First-principles data

HSE06+SOC run on ordered Cd0.75Zn0.25O (space group Pmn21), electrons as charge carriers finished: S at carrier concentration 1e+18 cm⁻³ and T = 600 K = -368 μV/K, S at carrier concentration 1e+19 cm⁻³ and T = 600 K = -183 μV/K, S at carrier concentration 1e+20 cm⁻³ and T = 600 K = -60 μV/K
HSE06+SOC run on BiSbTe3 (space group P2/m), electrons as charge carriers finished: S at carrier concentration 1e+18 cm⁻³ and T = 600 K = 26 μV/K, S at carrier concentration 1e+19 cm⁻³ and T = 600 K = -69 μV/K, S at carrier concentration 1e+20 cm⁻³ and T = 600 K = -83 μV/K
HSE06+SOC run on K2TiO3 (space group Cmcm), electrons finished: S at carrier concentration 1e+18 cm⁻³ and T = 600 K = -692 μV/K, S at carrier concentration 1e+19 cm⁻³ and T = 600 K = -494 μV/K, S at carrier concentration 1e+20 cm⁻³ and T = 600 K = -300 μV/K, S at carrier concentration 1e+21 cm⁻³ and T = 600 K = -129 μV/K
HSE06+SOC run on AgInTeS4 (space group Imma), holes finished: S at carrier concentration 1e+18 cm⁻³ and T = 600 K = 759 μV/K, S at carrier concentration 1e+19 cm⁻³ and T = 600 K = 561 μV/K, S at carrier concentration 1e+20 cm⁻³ and T = 600 K = 362 μV/K, S at carrier concentration 1e+21 cm⁻³ and T = 600 K = 166 μV/K
HSE06+SOC run on AgCuGeSe3 (space group Cc), electrons as charge carriers finished: S at carrier concentration 1e+18 cm⁻³ and T = 600 K = -269 μV/K, S at carrier concentration 1e+19 cm⁻³ and T = 600 K = -126 μV/K, S at carrier concentration 1e+20 cm⁻³ and T = 600 K = -75 μV/K
HSE06+SOC run on InSbTe2 (space group R3m), electrons as charge carriers finished: S at carrier concentration 1e+18 cm⁻³ and T = 600 K = 7 μV/K, S at carrier concentration 1e+19 cm⁻³ and T = 600 K = -7 μV/K, S at carrier concentration 1e+20 cm⁻³ and T = 600 K = -95 μV/K, S at carrier concentration 1e+21 cm⁻³ and T = 600 K = -76 μV/K
HSE06+SOC run on BaIn(BF4)F2 (space group P1), electrons as charge carriers finished: S at carrier concentration 1e+18 cm⁻³ and T = 600 K = -563 μV/K, S at carrier concentration 1e+19 cm⁻³ and T = 600 K = -366 μV/K, S at carrier concentration 1e+20 cm⁻³ and T = 600 K = -182 μV/K, S at carrier concentration 1e+21 cm⁻³ and T = 600 K = -75 μV/K
r2SCAN+SOC run on lambda-LaBO3, hole-type charge carriers finished: S at carrier concentration 1e+18 cm⁻³ and T = 600 K = 771 μV/K, S at carrier concentration 1e+19 cm⁻³ and T = 600 K = 573 μV/K, S at carrier concentration 1e+20 cm⁻³ and T = 600 K = 374 μV/K, S at carrier concentration 1e+21 cm⁻³ and T = 600 K = 175 μV/K
r2SCAN+SOC run on La2Zn6Ge3 (space group P-62m), hole-type charge carriers (remark: The undoped crystal's own electrons and holes change the coefficient by 10 μV/K or more up to 10²⁰ per cm³ at 300 K, up to 10²⁰ at 600 K and up to 10²¹ at 900 K, and the second set's often at heavier doping and lower temperature too. Those values, of which some even have their sign reversed, hang on the overlap, and on giving electrons and holes the same relaxation time. r2SCAN can close a real gap. HSE06 gives these bands no gap) finished: S at carrier concentration 1e+18 cm⁻³ and T = 600 K = -39 μV/K, S at carrier concentration 1e+19 cm⁻³ and T = 600 K = -38 μV/K, S at carrier concentration 1e+20 cm⁻³ and T = 600 K = -29 μV/K, S at carrier concentration 1e+21 cm⁻³ and T = 600 K = 60 μV/K
HSE06+SOC run on BaMoO4 (space group P21/m), holes finished: S at carrier concentration 1e+18 cm⁻³ and T = 600 K = 807 μV/K, S at carrier concentration 1e+19 cm⁻³ and T = 600 K = 609 μV/K, S at carrier concentration 1e+20 cm⁻³ and T = 600 K = 410 μV/K, S at carrier concentration 1e+21 cm⁻³ and T = 600 K = 213 μV/K
r2SCAN+SOC run on Sm3AuO6 (space group P-1), hole-type charge carriers finished: S at carrier concentration 1e+18 cm⁻³ and T = 600 K = 733 μV/K, S at carrier concentration 1e+19 cm⁻³ and T = 600 K = 535 μV/K, S at carrier concentration 1e+20 cm⁻³ and T = 600 K = 339 μV/K, S at carrier concentration 1e+21 cm⁻³ and T = 600 K = 152 μV/K
r2SCAN+SOC run on Sc2TiRh5B2 (space group P4/mbm), hole-type charge carriers (remark: The undoped crystal's own electrons and holes change the coefficient by 10 μV/K or more up to 10²¹ per cm³ at 300 K, up to 10²¹ at 600 K and up to 10²¹ at 900 K, and the second set's often at heavier doping and lower temperature too. Those values, of which some even have their sign reversed, hang on the overlap, and on giving electrons and holes the same relaxation time. r2SCAN can close a real gap) finished: S at carrier concentration 1e+18 cm⁻³ and T = 600 K = -9 μV/K, S at carrier concentration 1e+19 cm⁻³ and T = 600 K = -9 μV/K, S at carrier concentration 1e+20 cm⁻³ and T = 600 K = -9 μV/K, S at carrier concentration 1e+21 cm⁻³ and T = 600 K = -8 μV/K
HSE06+SOC run on AgPb2Br5 (space group C2/c), hole-type charge carriers finished: S at carrier concentration 1e+18 cm⁻³ and T = 600 K = 613 μV/K, S at carrier concentration 1e+19 cm⁻³ and T = 600 K = 415 μV/K, S at carrier concentration 1e+20 cm⁻³ and T = 600 K = 218 μV/K, S at carrier concentration 1e+21 cm⁻³ and T = 600 K = 55 μV/K
r2SCAN+SOC run on CaCuScSeS2 (space group Cmcm), hole-type charge carriers (remark: The undoped crystal's own electrons and holes change the coefficient by 10 μV/K or more up to 10¹⁸ per cm³ at 900 K, and the second set's often at heavier doping and lower temperature too. Those values hang on the gap, and on giving electrons and holes the same relaxation time. r2SCAN usually makes a gap too narrow. HSE06 gives these bands a gap of 1.64 eV) finished: S at carrier concentration 1e+18 cm⁻³ and T = 600 K = 655 μV/K, S at carrier concentration 1e+19 cm⁻³ and T = 600 K = 458 μV/K, S at carrier concentration 1e+20 cm⁻³ and T = 600 K = 268 μV/K, S at carrier concentration 1e+21 cm⁻³ and T = 600 K = 102 μV/K
HSE06+SOC run on RbOH (space group Cmc21), hole-type charge carriers finished: S at carrier concentration 1e+18 cm⁻³ and T = 600 K = 776 μV/K, S at carrier concentration 1e+19 cm⁻³ and T = 600 K = 578 μV/K, S at carrier concentration 1e+20 cm⁻³ and T = 600 K = 381 μV/K, S at carrier concentration 1e+21 cm⁻³ and T = 600 K = 202 μV/K
HSE06+SOC run on HfTiO4 (space group I-4m2), holes finished: S at carrier concentration 1e+18 cm⁻³ and T = 600 K = 772 μV/K, S at carrier concentration 1e+19 cm⁻³ and T = 600 K = 573 μV/K, S at carrier concentration 1e+20 cm⁻³ and T = 600 K = 376 μV/K, S at carrier concentration 1e+21 cm⁻³ and T = 600 K = 191 μV/K
r2SCAN+SOC run on ordered InAs0.75P0.25 (space group P-43m), hole-type charge carriers (remark: The undoped crystal's own electrons and holes change the coefficient by 10 μV/K or more up to 10¹⁸ per cm³ at 600 K and up to 10¹⁹ at 900 K, and the second set's often at heavier doping and lower temperature too. Those values, of which some even have their sign reversed, hang on the gap, and on giving electrons and holes the same relaxation time. r2SCAN usually makes a gap too narrow. HSE06 gives these bands a gap of 0.57 eV) finished: S at carrier concentration 1e+18 cm⁻³ and T = 600 K = 136 μV/K, S at carrier concentration 1e+19 cm⁻³ and T = 600 K = 364 μV/K, S at carrier concentration 1e+20 cm⁻³ and T = 600 K = 196 μV/K, S at carrier concentration 1e+21 cm⁻³ and T = 600 K = 81 μV/K
r2SCAN+SOC run on Ga2GeSe (space group I-42d), electrons as charge carriers finished: S at carrier concentration 1e+18 cm⁻³ and T = 600 K = -233 μV/K, S at carrier concentration 1e+19 cm⁻³ and T = 600 K = -106 μV/K, S at carrier concentration 1e+20 cm⁻³ and T = 600 K = -124 μV/K
r2SCAN+SOC run on BaZrN2 (space group P4/nmm), electrons finished: S at carrier concentration 1e+18 cm⁻³ and T = 600 K = -519 μV/K, S at carrier concentration 1e+19 cm⁻³ and T = 600 K = -321 μV/K, S at carrier concentration 1e+20 cm⁻³ and T = 600 K = -127 μV/K
HSE06+SOC run on Na2ZnGe (space group Cmcm), holes finished: S at carrier concentration 1e+18 cm⁻³ and T = 600 K = -34 μV/K, S at carrier concentration 1e+19 cm⁻³ and T = 600 K = -22 μV/K, S at carrier concentration 1e+20 cm⁻³ and T = 600 K = 62 μV/K, S at carrier concentration 1e+21 cm⁻³ and T = 600 K = 51 μV/K
HSE06+SOC run on D024 HfPd3, hole-type charge carriers finished: S at carrier concentration 1e+18 cm⁻³ and T = 600 K = 3 μV/K, S at carrier concentration 1e+19 cm⁻³ and T = 600 K = 3 μV/K, S at carrier concentration 1e+20 cm⁻³ and T = 600 K = 3 μV/K, S at carrier concentration 1e+21 cm⁻³ and T = 600 K = 3 μV/K
r2SCAN+SOC run on rhombohedral double perovskite Ba2BiSbO6, hole-type charge carriers finished: S at carrier concentration 1e+18 cm⁻³ and T = 600 K = 708 μV/K, S at carrier concentration 1e+19 cm⁻³ and T = 600 K = 509 μV/K, S at carrier concentration 1e+20 cm⁻³ and T = 600 K = 312 μV/K, S at carrier concentration 1e+21 cm⁻³ and T = 600 K = 118 μV/K
HSE06+SOC run on LaP2 (space group Cc), electrons as charge carriers finished: S at carrier concentration 1e+18 cm⁻³ and T = 600 K = -516 μV/K, S at carrier concentration 1e+19 cm⁻³ and T = 600 K = -320 μV/K, S at carrier concentration 1e+20 cm⁻³ and T = 600 K = -147 μV/K, S at carrier concentration 1e+21 cm⁻³ and T = 600 K = -56 μV/K
r2SCAN+SOC run on NaInO2 (space group R-3m), hole-type charge carriers finished: S at carrier concentration 1e+18 cm⁻³ and T = 600 K = 908 μV/K, S at carrier concentration 1e+19 cm⁻³ and T = 600 K = 710 μV/K, S at carrier concentration 1e+20 cm⁻³ and T = 600 K = 511 μV/K, S at carrier concentration 1e+21 cm⁻³ and T = 600 K = 313 μV/K
r2SCAN+SOC run on Zn(AsF6)2 (space group P-1), holes (remark: The holes are so heavy that they may hop rather than move in bands, which the calculation assumes) finished: S at carrier concentration 1e+18 cm⁻³ and T = 600 K = 853 μV/K, S at carrier concentration 1e+19 cm⁻³ and T = 600 K = 655 μV/K, S at carrier concentration 1e+20 cm⁻³ and T = 600 K = 457 μV/K, S at carrier concentration 1e+21 cm⁻³ and T = 600 K = 258 μV/K
HSE06+SOC run on Bi3In3S8 (space group R-3m), electrons as charge carriers finished: S at carrier concentration 1e+18 cm⁻³ and T = 600 K = -7 μV/K, S at carrier concentration 1e+19 cm⁻³ and T = 600 K = -7 μV/K, S at carrier concentration 1e+20 cm⁻³ and T = 600 K = -7 μV/K, S at carrier concentration 1e+21 cm⁻³ and T = 600 K = -4 μV/K
HSE06+SOC run on Hg3BeTe4 (space group I-42m), hole-type charge carriers finished: S at carrier concentration 1e+18 cm⁻³ and T = 600 K = 522 μV/K, S at carrier concentration 1e+19 cm⁻³ and T = 600 K = 331 μV/K, S at carrier concentration 1e+20 cm⁻³ and T = 600 K = 159 μV/K, S at carrier concentration 1e+21 cm⁻³ and T = 600 K = 50 μV/K
r2SCAN+SOC run on γ-Y2Si2O7 (space group P21/c), electrons as charge carriers finished: S at carrier concentration 1e+18 cm⁻³ and T = 600 K = -507 μV/K, S at carrier concentration 1e+19 cm⁻³ and T = 600 K = -311 μV/K, S at carrier concentration 1e+20 cm⁻³ and T = 600 K = -136 μV/K, S at carrier concentration 1e+21 cm⁻³ and T = 600 K = -50 μV/K
r2SCAN+SOC run on Cu2CdGeTe3Se (space group Cm), hole-type charge carriers (remark: The undoped crystal's own electrons and holes change the coefficient by 10 μV/K or more up to 10¹⁹ per cm³ at 300 K, up to 10²⁰ at 600 K and up to 10²⁰ at 900 K, and the second set's often at heavier doping and lower temperature too. Those values, of which some even have their sign reversed, hang on the gap, and on giving electrons and holes the same relaxation time. r2SCAN usually makes a gap too narrow. HSE06 gives these bands a gap of 0.52 eV) finished: S at carrier concentration 1e+18 cm⁻³ and T = 600 K = -37 μV/K, S at carrier concentration 1e+19 cm⁻³ and T = 600 K = 36 μV/K, S at carrier concentration 1e+20 cm⁻³ and T = 600 K = 161 μV/K, S at carrier concentration 1e+21 cm⁻³ and T = 600 K = 78 μV/K
HSE06+SOC run on PbZrO3 (space group R-3), hole-type charge carriers finished: S at carrier concentration 1e+18 cm⁻³ and T = 600 K = 578 μV/K, S at carrier concentration 1e+19 cm⁻³ and T = 600 K = 381 μV/K, S at carrier concentration 1e+20 cm⁻³ and T = 600 K = 196 μV/K, S at carrier concentration 1e+21 cm⁻³ and T = 600 K = 67 μV/K
HSE06+SOC run on NaBa3TaO6 (space group R-3c), electrons as charge carriers finished: S at carrier concentration 1e+18 cm⁻³ and T = 600 K = -678 μV/K, S at carrier concentration 1e+19 cm⁻³ and T = 600 K = -480 μV/K, S at carrier concentration 1e+20 cm⁻³ and T = 600 K = -284 μV/K, S at carrier concentration 1e+21 cm⁻³ and T = 600 K = -101 μV/K
r2SCAN+SOC run on Zr3AlC2 MAX phase, electrons as charge carriers (remark: The undoped crystal's own electrons and holes change the coefficient by 10 μV/K or more up to 10²¹ per cm³ at 300 K, up to 10²¹ at 600 K and up to 10²¹ at 900 K, and the second set's often at heavier doping and lower temperature too. Those values, of which some even have their sign reversed, hang on the overlap, and on giving electrons and holes the same relaxation time. r2SCAN can close a real gap. HSE06 gives these bands no gap) finished: S at carrier concentration 1e+18 cm⁻³ and T = 600 K = 13 μV/K, S at carrier concentration 1e+19 cm⁻³ and T = 600 K = 12 μV/K, S at carrier concentration 1e+20 cm⁻³ and T = 600 K = 12 μV/K, S at carrier concentration 1e+21 cm⁻³ and T = 600 K = 9 μV/K